Crystal, Symmetry, System, Theory, Remark, Result
a-Ga-Zn-O (cation ratio Ga:Zn = 5:1), -, "Ga atom (with a share of the trapped electrons; neighbours O at 1.92, 1.93 and 1.99 Å; nearest metal Ga at 2.53 Å; 1.47 Å from the defect) at an O vacancy (charge 0; the missing O was bonded to 3 Ga; nearest metals Ga at 1.5 Å, Ga at 1.6 Å, Ga at 2.3 Å, Ga at 3.4 Å and Ga at 3.4 Å)", HSE06 on r²SCAN geometries, such values missed their lab check; a learned potential made the glass, C_Q (e²qQ/h) of ⁷¹Ga 27.6 MHz; asymmetry parameter of the nuclear quadrupole interaction 0.78
decomposition of SiH₂I₂* to SiHI₂* + H* over silicon-terminated Mo₃Si(110) with preadsorbed fluorine (14.8 atoms/nm²), -, 1.35 nm² cell, RPBE//rev-vdW-DF2, "not checked against measurements; the surface itself rearranges; the layer rearranges into a lower form than its reference; an adsorbed state may be short-lived; it may split as it lands; the layer rearranges into a higher form than its reference, and a lower one may exist; the layer has a lower arrangement that the search missed; may include a further rebuilding of the surface", reaction energy with each species adsorbed separately 0.91 eV
CH₃CH₂CH₂* dissociating to CH₃CHCH₂* + H* on Al/Cu-terminated η2-CuAl(001) (b < c < a), -, -, harmonic transition-state theory on optB88-vdW//rev-vdW-DF2, the same calculation in rev-vdW-DF2 missed its lab check on barriers, "base-10 logarithm of the forward reaction rate constant in s⁻¹ at 200 °C 2.4; base-10 logarithm of the forward reaction rate constant in s⁻¹ at 300 °C 4.2; base-10 logarithm of the forward reaction rate constant in s⁻¹ at 400 °C 5.6; log10 of the reverse rate coefficient in s⁻¹ per surface site at 300 °C, for unit coverages of the reacting species 4.5"
iodine-passivated Si(100)-2×1 surface with one iodine atom on each dimer atom, -, "etch step (*Si)2(*SiI)SiI + H2O(g) → (*Si)2(*SiI)Si(OH) + HI(g) (H2O replacing I), 1.18 nm² cell", rev-vdW-DF2//r²SCAN+rVV10, not checked against measurements; includes the strain of a crowded layer, energy of adsorption before reaction (negative = favourable) -0.16 eV; ΔE (separated reactants → separated products) 0.05 eV; adsorbed product complex energy with respect to the isolated reactants -0.27 eV; desorption energy of the gas-phase product 0.33 eV
bixbyite In₂O₃, "Ia3̄, cubic", "cobalt-for-indium substitution (Co_In), on the In site with 6 O neighbours at a mean 2.18 Å, net spin 4 μB at charge 0 and 3 μB at charge -1", HISS, "the carrier changes its orbital on the way; a real capture probably passes through an excited state; the host also self-traps holes; such barriers missed their lab check, and real ones can be far lower", "nonradiative hole capture barrier in the Marcus approximation, charge state -1 before capture 0.34 eV"
a 3-atom Fe cluster on monolayer 1T-PtSe2, -, unreacted with the surface, r²SCAN+rVV10, this method missed its lab check; rests on an intact structure that is metastable against reacting with the surface, E_upright/heaped − E_flat 0.43 eV
ligand-exchange pathway from MoH(O)₂Cl + AlH₃ to MoH₂(O)₂ + AlH₂Cl in the gas phase, -, -, transition-state theory with Eckart tunneling on ωB97M-V//ωB97X-D3(BJ), "not checked against measurements; in ωB97M-V at 300 °C it's limited by collisions, so only an upper bound; one step's saddle wasn't found in DFT; overstated, as the saddle lies below the reactants; the pair may be trapped as a complex", log10 of the per-collision reaction probability at 100 °C in the high-pressure limit 0.0; log10 of the per-collision reaction probability at 200 °C in the high-pressure limit 0.0; log10 of the per-collision reaction probability at 300 °C in the high-pressure limit 0.0; log10 of the per-collision reaction probability at 400 °C in the high-pressure limit 0.0
hafnon (HfSiO₄), -, "vacancy–lanthanum defect pair (V_O–La_Hf), charge -2, spin 1/2, about Cs symmetry, nucleus: O with 1 Si at 1.62 Å, 1 Hf at 2.08 Å and 1 La at 2.48 Å, 5.16 Å from the atom with the most spin, mean of 2 alike", hybrid DFT (HSE06), -, ¹⁷O HFC principal value A_ii (lowest in magnitude) -6.87 MHz; ¹⁷O A-tensor eigenvalue of intermediate magnitude -7.01 MHz; principal component of A(¹⁷O) with the largest absolute value -13.3 MHz; core contribution to the ¹⁷O Fermi contact term 1.44 MHz
amorphous In-Ga-Zn oxide (In:Ga:Zn = 5:1:6), -, "In atom (bonded to 5 O; 3.92 Å from the defect) at interstitial H (charge +1; as a hydroxyl; nearest metals Zn at 2.4 Å, Zn at 2.4 Å, In at 2.6 Å, Ga at 2.7 Å and In at 2.9 Å)", LAK on r²SCAN geometries, "such values missed their lab check, which had only other elements; a learned potential made the glass", quadrupole coupling constant C_Q of ¹¹⁵In -159 MHz
wurtzite GaN, -, "lithium–manganese defect pair (Liᵢ–Mn_Ga), charge 0, spin 5/2, about Cs symmetry, nucleus: Ga with 4 N at 1.90 to 2.02 Å and 1 Li at 2.33 Å, 3.42 Å from the atom with the most spin, mean of 2 alike", PBEsol on HSE06 geometries, -, nuclear quadrupole coupling constant (NQCC) of gallium-69 23.6 MHz; N↑ − N↓ in the atom's Voronoi cell 0.012 electrons
NiF₂ (110) surface, -, "reaction Ni* + F* + SiH4(g) → NiH* + SiH3F(g) at a top Ni atom (originally bonded to 5 F), 1.20 nm² cell", r²SCAN+rVV10, not checked against measurements, reaction energy for uptake of the ligand -0.03 eV
wurtzite ZnO, P63mc, "As on O's site, net spin 1 μB at charge 0 and 0 μB at charge -1", HISS, such values missed their lab check, free-to-bound emission linewidth at 0 K (hole capture in charge state -1) 0.39 eV
"bare tetragonal SrTiO3(001), TiO2-ended", -, "ordered monolayer of the amine C12H27N (R-NH2 → RNH2*, R = dodecyl), 3.3 molecules per nm², 1 per cell", r²SCAN+rVV10 on rev-vdW-DF2 geometries, this kind of calculation missed its lab check; such changes were mostly too negative, "ΔWF upon coating (vacuum-level offset, band bending not included) -2.25 eV"
α-cristobalite SiO2(101) with 4.9 single silanols per nm², -, "reaction O-Ge(OEt)3* + NH3 → O-Ge(NH2)(OEt)2* + EtOH (co-reactant's ligand exchange; following O-H* + Ge(OEt)4 → O-Ge(OEt)3* + EtOH; the grafted Ge is bonded to one O of the surface), 1.63 nm² cell", transition-state theory on HSE06-D3(BJ)//r²SCAN+rVV10 with a ωB97M-V cluster correction, r2SCAN+rVV10 missed its lab check on barriers; a higher saddle may lie on the way; the products lie above the transition state, log10 of the rate constant (s⁻¹) for reaction from the adsorbed state at 300 °C 3.5; log10 of the rate constant (s⁻¹) for reaction from the adsorbed state at 400 °C 4.6
a-In-Ga-O (cation ratio In:Ga = 1:2), -, "Ga atom (bonded to 5 O; 3.92 Å from the defect) (the lower in coupling of 2 such) at an O vacancy holding one H (charge +1; as H on metal; the missing O was bonded to 3 In and 1 Ga; nearest metals Ga at 1.9 Å, In at 2.1 Å, In at 2.3 Å, In at 2.7 Å and In at 3.6 Å)", HSE06 on r²SCAN geometries, "such values missed their lab check; a learned potential made the glass; the sign means little, as η is near 1", C_Q (e²qQ/h) of ⁷¹Ga -22.9 MHz
diffusion of Hf along the (101̄1)[12̄10] symmetric tilt GB in hcp Ru, -, -, RPBE, the same calculation in r2SCAN missed its lab check, substitutional hafnium energy relative to the most stable hafnium state there 0.00 eV; ΔE(Hf_Ru–V_Ru) vs. the lowest-energy Hf configuration there 1.58 eV